Crystal; Functional; Remark; Result
a-Ge–Si–Te–Se (18 at.% Ge, 30 at.% Si, 36 at.% Te and 16 at.% Se); r2SCAN+rVV10; a learned potential made the glass; "density 4.308 g/cm^3; Young's modulus (Y) 25.5 GPa; mean coordination number 2.94; mean nearest-neighbour bond distance 2.497 Å; ΔE_form -0.0296 eV per atom"
amorphous Si93Mg7 oxynitride with 40% N; r2SCAN+rVV10; a learned potential made the glass; "density 2.645 g/cm^3; Young's modulus (Y) 130 GPa; avg. CN of cations 4.01; mean nearest-neighbour bond distance 1.711 Å; ΔE_form -2.10 eV per atom"
Fe–B–P metallic glass (67 at.% Fe, 17 at.% B and 16 at.% P); r2SCAN meta-GGA; a learned potential made the glass; "density 6.864 g/cm^3; mean coordination number 11.4; mean nearest-neighbour bond distance 2.454 Å; ΔE_form -0.0979 eV per atom"
amorphous In67Ga17Al16 oxide; r2SCAN+rVV10; a learned potential made the glass; "density 6.160 g/cm^3; Young's modulus (Y) 120 GPa; avg. CN of cations 5.35; mean nearest-neighbour bond distance 2.076 Å; ΔE_form -2.05 eV per atom"